Simulation summary

formula & system & theory & remark & ⁶⁷Zn C_Q [MHz] \\
\hline
amorphous InGaZnO_x (In/Ga/Zn molar ratio 4/2/3) & Zn atom (bonded to 4 O at 1.94 to 2.06 Å), pristine structure from quench run 3 & LAK on r²SCAN geometries & such values missed their lab check; a learned potential made the glass & 28.3 \\